| Crystal | Case | Theory | Remark | Harmonic freq. (intensity-weighted avg.) [cm^-1] |
|---|---|---|---|---|
| hydroxylated α-cristobalite SiO2(101) (single silanols, 4.9 OH/nm²) | band of the skeletal bend at CH bonded to two C and Hf (mixed with the skeletal bend at Hf bonded to five C, two N and O; bend of CH bonded to two C and Hf; the higher in wavenumber of 2 such; 2 modes per cell) at the reacting site before the step O-Hf(C5H5)(NMe2)2* → O-HfH(C5H5)(NMe2)* + MeN=CH2 (earlier: HfCp(NMe2)3 binds at O-H and loses NMe2 as HNMe2), 1.6 nm² cell | rev-vdW-DF2 | such values missed their lab check in r2SCAN+rVV10 | 836 |
| (2×1) reconstruction of clean Si(001) | band of the antisymmetric deformation of GeH3 bonded to Ge (2 modes per cell) at the reacting site after the step GeH4(g) → GeH3* + H* (at neighbouring atoms of two dimers in one row (bare Ge and bare Ge)), 2.4 nm² cell | rev-vdW-DF2 | the product may have lower forms | 844 |